the (1 0 0) CoCrAs2 surface (Pmn2_1, no. 31) (6.9 Å thick film) was studied in r2SCAN+rVV10, where its magnetic moment equals 0.93 μB/atom.
Pd2NiAu (P4/mmm) was studied in optB86b-vdW, where its magnetic moment equals 0.33 μB/atom.
Within HISS, NdCoGe2 (Cmcm) is found to have a magnetic moment of 0.99 μB/atom.
Within DFT-PBEsol, the (0 0 1) Ca3CrN3 surface (Cmcm, no. 63) (7.5 Å thick film) is found to have a magnetic moment of 0.14 μB/atom.
Within DFT-r2SCAN, the (0 0 1) Pt2Ni surface (I4/mmm, no. 139) (5.5 Å thick film) is found to have a magnetic moment of 0.68 μB/atom.
Within DFT-r2SCAN, the (010) surface of GdNbO4 (C2/c) (5.5 Å film) is found to have a magnetic moment of 1.17 μB/atom.
Within DFT-HSE06, the (0 1 0) YScFe2CGe2 surface (Cm, no. 8) (7.7 Å thick film) is found to have a magnetic moment of 0.60 μB/atom.
the (10-10) CmCl3 surface (P6_3/m, no. 176) (19.1 Å thick film) was studied in HSE12, where its magnetic moment equals 1.75 μB/atom.
Ir3Co4 (P-1) was studied in DFT-r2SCAN, where its magnetic moment equals 1.11 μB/atom.
Sc3Ti3Zn7 (R3m, no. 160) was studied in DFT-HSE06, where its magnetic moment equals 0.46 μB/atom.
Within MS1, Ir5Co (Pm, no. 6) is found to have a magnetic moment of 0.32 μB/atom.
Within DFT (LDA), TiCl2I (Cmcm, no. 63) (remark: doubtful: the cell's symmetry or starting geometry may have kept it from a lower structure) is found to have a magnetic moment of 0.03 μB/atom.
Within SOGGA, the (0 0 1) Rh4Co surface (C2/m, no. 12) (16.8 Å thick film) is found to have a magnetic moment of 0.46 μB/atom.
Within DFT-r2SCAN, the (0 0 1) Tl2RuCl2Br4 surface (C2/m, no. 12) (5.8 Å thick film) is found to have a magnetic moment of 0.22 μB/atom.
Within vdW-DF2, the (11-20) surface of CoCu2Al (R3m) (7.8 Å film) is found to have a magnetic moment of 0.23 μB/atom.
Within DFT-r2SCAN, Rb2VCl3F (Immm, no. 71) (remark: not the ground state) is found to have a magnetic moment of 0.43 μB/atom.